DFT results

| Crystal | Symmetry | Case | Theory | Remark | Result |
|---|---|---|---|---|---|
| BiSbTe$_{3}$ | - | nanosheet | DFT (LDA) | - | VBM depth below vacuum 5.29 eV |
| AuYO2 | P4mm | - | MACE-MPA-0 (machine-learned potential) | doubtful: it includes the strain energy of another functional's geometry | enthalpy of formation -1.63 eV/atom |
| Au$_{5}$Sn | R32 | - | DFT (PBEsol) | - | N(E) within ~0.2 eV of E$_{F}$ 0.271 states/eV per atom |
| PbFCl | P6$_{3}$/mmc | under uniaxial strain of +1% in the [0001] direction | DFT (PBE) | without LO-TO splitting | highest-frequency Γ mode without LO–TO splitting 238 cm^-1 |
| Cd$_{5}$ZnS$_{3}$Se$_{3}$ | P3m1 | (0001) plane strained biaxially by +1% | Stillinger-Weber (force field) | - | strain energy E$_{s}$ 2.000 meV atom⁻¹; avg. in-plane stress (+ = tension) 1.249 GPa |
| InGaN2 | Cm | -1.5% uniaxial strain along [001] | DFT (PBEsol) | - | lattice parameter along the a axis 12.32 Å; unit cell dimension b 3.366 Å; cell parameter along the c axis 5.753 Å; ρ$_{calc}$ 6.662 g/cc; average nearest-neighbour interatomic distance 1.995 Å; shortest In–neighbor distance in the first coordination shell 2.104 Å |
| BiSbO$_{2}$Te$_{2}$ | Cmmm | using the BiSbO$_{2}$Se$_{2}$ cell parameters | DFT (r2SCAN) | - | calculated energy band gap 0.00 eV |
| Mn$_{2}$FeNi | P4/mmm | (100) plane strained biaxially by -1.5% | DFT (PBEsol) | - | magnetization M 1.82 μB per atom |
| Chevrel-phase BaMo$_{6}$S$_{8}$ | - | -1.5% (0001) biaxial strain, out-of-plane dimension fixed | DFT (PBEsol) | - | calculated energy band gap 0.00 eV |
| tetragonal LLTO (LiLaTi$_{2}$O$_{6}$) | - | - | SevenNet-l3i5 (machine-learned potential) | - | shear modulus (VRH average) 81.17 GPa; Hill-averaged Young's modulus 211.4 GPa; stiffness matrix element C11 306.9 GPa; stiffness matrix element C12 94.40 GPa; stiffness matrix element C13 125.4 GPa; stiffness matrix element C33 300.0 GPa |
| KNa$_{4}$CuSb$_{2}$ | R$\bar{3}$m | - | SevenNet-0+D3(BJ) (machine-learned potential) | - | mean atomic volume 26.3 Å³/atom |
| ScTaO$_{4}$ | P$\bar{4}$m2 | - | PBE0 | - | calculated energy band gap 4.90 eV |